1. Si0.63Sr0.27P0.1O1.78 glass: r2SCAN+rVV10 (remark: a learned potential made the glass) dens. 2.956 g/cc, elastic modulus (E) 58.9 GPa, ⟨CN_cation⟩ 4.81, average distance between bonded atoms 2.002 Å, ΔEf -3.04 eV per atom
2. amorphous Sb30Ge16Te39Se15: r2SCAN with HSE06's shift (remark: a learned potential made the glass; this method failed a lab check: Tauc gap, between like materials) calculated Tauc bandgap Eg 0.619 eV
3. In0.4Zn0.26Al0.23Sn0.11O1.425 glass: r2SCAN+rVV10 (remark: a learned potential made the glass) dens. 5.766 g/cc, elastic modulus (E) 115 GPa, ⟨CN_cation⟩ 5.00, average distance between bonded atoms 2.034 Å, ΔEf -2.06 eV per atom
4. amorphous In58Mg22Ga10Sn10 oxide: r2SCAN+rVV10 (remark: a learned potential made the glass) dens. 6.070 g/cc, elastic modulus (E) 115 GPa, ⟨CN_cation⟩ 5.37, average distance between bonded atoms 2.104 Å, ΔEf -1.99 eV per atom
5. Hf0.61Ti0.25Ta0.14O2.07 glass: r2SCAN with HSE06's shift (remark: a learned potential made the glass) calculated Tauc bandgap Eg 4.33 eV, refractive index at 633 nm 2.177
6. Si–C–N glass (86 at.% Si, 7 at.% C and 7 at.% N, ρ = 2.412 g/cm³): r2SCAN+rVV10 (remark: a learned potential made the glass) elastic modulus (E) 128 GPa, average distance between bonded atoms 2.234 Å, ΔEf 0.136 eV per atom, p -0.79 GPa
7. glassy Fe0.38Co0.22Nb0.12B0.28: r2SCAN (remark: a learned potential made the glass) dens. 7.615 g/cc, CN_avg 11.9, average distance between bonded atoms 2.461 Å, ΔEf -0.0484 eV per atom
8. Si0.76Zr0.24O2 glass: r2SCAN+rVV10 (remark: a learned potential made the glass) dens. 2.845 g/cc, elastic modulus (E) 65.2 GPa, ⟨CN_cation⟩ 4.34, average distance between bonded atoms 1.750 Å, ΔEf -3.09 eV per atom